{"compound": "gaseous Mo(PMe3)2⁺", "system": "sextet, cation of: bis(trimethylphosphine)molybdenum", "method": "ωB97X-D3(BJ)", "Hirshfeld charge q(Mo) [e]": 0.26, "Hirshfeld charge on each trimethylphosphine ligand [e]": 0.37, "Mo Hirshfeld spin population": 4.64, "Hirshfeld spin population on each trimethylphosphine ligand": 0.18}
{"compound": "gaseous MoCl5(NHMe2)", "system": "name: pentachloro(dimethylamine)molybdenum", "method": "ωB97X-D3(BJ)", "Hirshfeld charge q(Mo) [e]": 0.65, "least positive Hirshfeld partial charge among the chlorine atoms [e]": -0.20, "Hirshfeld charge of the most positive chlorine atom [e]": -0.08, "Hirshfeld charge on the dimethylamine ligand [e]": 0.19, "Mo Hirshfeld spin population": 0.81, "minimum Hirshfeld atomic spin population ρ_s(Cl)": -0.01}
{"compound": "gaseous MoO2(NMe2)", "system": "name: (dimethylamido)dioxomolybdenum", "method": "ωB97X-D3(BJ)", "Hirshfeld charge q(Mo) [e]": 0.81, "Hirshfeld net atomic charge on each oxygen [e]": -0.40, "Hirshfeld charge of the dimethylamido group [e]": -0.01, "Mo Hirshfeld spin population": 0.96, "Hirshfeld spin population per O atom": 0.02, "Hirshfeld ρ_spin(NMe₂)": 0.00}
{"compound": "gaseous MoCl5(SH)⁻", "system": "doublet, anion of: pentachloro(sulfanyl)molybdenum", "method": "ωB97X-D3(BJ)", "Hirshfeld charge q(Mo) [e]": 0.58, "least positive Hirshfeld partial charge among the chlorine atoms [e]": -0.35, "Hirshfeld charge of the most positive chlorine atom [e]": -0.26, "Hirshfeld charge on the SH ligand [e]": -0.16, "Mo Hirshfeld spin population": 0.85, "minimum Hirshfeld atomic spin population ρ_s(Cl)": 0.00}